At the r2SCAN+rVV10 level, the reaction O(surface) + F2(g) → 2 F(surface) + 1/2 O2(g) on initially clean monoclinic WO3(001) with 1.8 O per nm² each replaced by 2 F (1.08 nm² surface cell) (remark: not checked against measurements) shows a mean reaction energy (from zero up to this coverage) of -4.09 eV.

At the rev-vdW-DF2//r2SCAN+rVV10 level, the reaction O(surface) + H2S(g) → S(surface) + H2O(g) on initially bare α-quartz SiO2(0001), closed by siloxane bridges, after replacing 7.0 O per nm² by S (1.44 nm² surface cell) (remark: not checked against measurements) shows a mean reaction energy (from zero up to this coverage) of 1.15 eV and a mean reaction energy (from 4.9 per nm² up to this coverage) of 1.13 eV.

At the r2SCAN+rVV10 level, the reaction N(surface) + 3 HF(g) → 3 F(surface) + NH3(g) on ZrN(100), bare before modification, with each of 7.2 N per nm² replaced by 3 F (0.84 nm² surface cell) (remark: not checked against measurements; a rebuilt layer, which a real surface needn't reach) shows a mean reaction energy (from zero up to this coverage) of -4.12 eV and a mean reaction energy (from 4.8 per nm² up to this coverage) of -3.76 eV.

According to r2SCAN+rVV10, the reaction HF(g) → F(surface) + 1/2 H2(g) on F-covered Nb(110) at a coverage of 26.1 F atoms/nm², starting from the clean surface (0.92 nm² surface cell) (remark: this method missed its lab check; a rebuilt layer, which a real surface needn't reach) has a mean reaction energy (from zero up to this coverage) of -1.67 eV.